Simulation summary

formula	method	remark	result
GeSe(100)/Li<sub>3</sub>Sb(110) interface	r²SCAN+rVV10	-	W<sub>sep</sub> 0.601 J m-2; smallest cross-interface atomic separation 2.60 angstrom; interface dipole potential 0.0327 eV
Hf<sub>2</sub>S(0001)/rhombohedral InSe(0001) interface	r²SCAN+rVV10	this method failed a lab check: work of separation	W<sub>sep</sub> 2.85 J m-2
NbB<sub>2</sub>(10-11)/Ni<sub>3</sub>Si(110) interface	r²SCAN+rVV10	-	W<sub>sep</sub> 4.32 J m-2; smallest cross-interface atomic separation 1.96 angstrom; ΔΦ (NbB<sub>2</sub> relative to Ni<sub>3</sub>Si) -0.0596 eV
Mo<sub>2</sub>N(001)/CoO(100) interface	r²SCAN+rVV10	this method failed a lab check: work of separation	W<sub>sep</sub> 3.30 J m-2
Li(110)/TmAu(110) interface, coincidence cell 2	r²SCAN+rVV10	-	W<sub>sep</sub> 1.55 J m-2; smallest cross-interface atomic separation 2.65 angstrom; ΔΦ (Li relative to TmAu) -0.401 eV
ScNbO<sub>4</sub>(110)/Mg<sub>3</sub>P<sub>2</sub>O<sub>8</sub>(011) interface, coincidence cell 2	r²SCAN+rVV10	-	W<sub>sep</sub> 0.778 J m-2; smallest cross-interface atomic separation 1.96 angstrom; interface dipole potential -1.37 eV
LaNbO<sub>4</sub>(110)/TiNb<sub>3</sub>O<sub>6</sub>(11-20) interface	r²SCAN+rVV10	-	W<sub>sep</sub> 0.951 J m-2; smallest cross-interface atomic separation 2.15 angstrom; interface dipole potential -1.38 eV
Pnma Co2Si(100) on Pm-3n Nb3Pt(100)	r²SCAN+rVV10	-	W<sub>sep</sub> 5.37 J m-2; smallest cross-interface atomic separation 2.33 angstrom; ΔΦ (Co<sub>2</sub>Si relative to Nb<sub>3</sub>Pt) 0.195 eV